Computed values

a-InGaZnO4 at a low density of 5.53 g/cm³, Zn atom (bonded to 4 O; 3.76 Å from the defect) at an O vacancy holding one H (charge +1; as H on metal; the missing O was bonded to 1 Ga and 3 Zn; nearest metals Ga at 1.9 Å, Zn at 2.1 Å, Zn at 2.7 Å, Zn at 3.3 Å and Zn at 3.4 Å) by r2SCAN meta-GGA (remark: not checked against measurements; a learned potential made the glass; without the cell's charged background, about 0.2 eV higher per unit of positive charge; with the core hole its sign may differ) → Zn 1s BE shift (initial state only) vs. mean Zn BE of the defect-free film -0.27 eV, initial-state Zn 1s core-level shift (CLS) from the same atom's binding energy in the pristine structure -0.03 eV